First-principles data

Task: estimate the r²SCAN result for Mo<sub>2</sub>Tl<sub>3</sub>LiO<sub>8</sub>(21-30) [P6<sub>3</sub>mc, hexagonal] (remark: perhaps lowered by a distortion).
Answer: γ<sub>surf</sub> 0.27 J/m²

Task: estimate the r2SCAN+rVV10 result for C<sub>5</sub>H<sub>9</sub>ON [P2<sub>1</sub>/c, monoclinic].
Answer: bulk modulus B<sub>0</sub> 14 GPa

Task: estimate the HSEsol result for PbBa<sub>7</sub>As<sub>16</sub>S<sub>32</sub> [P1, triclinic].
Answer: E<sub>f</sub> -0.73 eV per atom

Task: estimate the GGA-PBEsol result for Re<sub>3</sub>RbAs<sub>2</sub> [C2/m, monoclinic].
Answer: E<sub>f</sub> -0.16 eV per atom

Q: What does r²SCAN give for Hf<sub>6</sub>InN<sub>3</sub> [P2<sub>1</sub>/m, monoclinic]?
A: The net magnetic moment μ is 0.00 μB per atom.

Task: estimate the r2SCAN+rVV10 result for a neutral tellurium vacancy defect (Vac<sub>Te</sub>) in AlInCu<sub>2</sub>Te<sub>4</sub> [I-4, tetragonal] (Te-rich chemical potentials).
Answer: E<sub>f</sub> 2.64 eV

Q: What does r²SCAN give for ReZrHf<sub>14</sub>O<sub>32</sub> [P1, triclinic]?
A: The mass density is 9.85 g cm⁻³ and the atomization energy per atom is 7.66 eV per atom.

Q: What does r2SCAN+rVV10 give for Be<sub>2</sub>MgP<sub>2</sub> [P-3m1, trigonal]?
A: The G is 65 GPa and the Young's modulus is 159 GPa.